Calculated properties

amorphous InGaZnO4 with 6.9 OH per nm², reaction O-H* + HfCl4 → O-HfCl3* + HCl at a full inhibitor layer of (dimethylamino)trimethylsilane (bound by SiMe3(NMe2) + H* → SiC3H9* + C2H7N; 3.4 per nm²), less one molecule per cell,, 1.16 nm² cell, gas at 10 Pa; transition-state theory on r²SCAN+rVV10 (remark: not checked against measurements; from a constrained structure, not a true saddle; one patch of a glass that a learned potential made; the rate leaves out the wait in a deeper state, so may be far too fast; the slab has a lower form; the top may be a constrained point on the way into the layer; with estimated vibrations); log10 of the net rate per site in s⁻¹ at 150 °C, for this reaction in the absence of competing ones: 1.0; log10 of the net rate per site in s⁻¹ at 250 °C, for this reaction in the absence of competing ones: 0.6; log10 of the net rate per site in s⁻¹ at 350 °C, for this reaction in the absence of competing ones: 0.5
amorphous SiO2 with 4.1 OH per nm², band of the Si-O stretch of OH bonded to Si (mixed with the motion of the slab's own bonds; the lower in wavenumber of 2 such; 2 modes per cell) at the reacting site after the step O-H* + O-HfCl3* → (O)2HfCl2* + HCl (earlier: HfCl4 binds at O-H and loses Cl as HCl), 1.5 nm² cell; DFT-PBEsol (remark: such values missed their lab check in r2SCAN+rVV10; one small patch, and a learned potential made the glass; the product may have lower forms); intensity-weighted band center in the harmonic approximation: 940 cm^-1